Calculated properties

DFT-LDA gives ordered RbSbS₀.₅Se₁.₅ (space group P1) (remark: doubtful: it includes the strain energy of another functional's geometry) an E_form of -0.67 eV atom⁻¹.
r2SCAN meta-GGA predicts that CaSn2 (space group P-3m1) has an E_form of -0.49 eV atom⁻¹.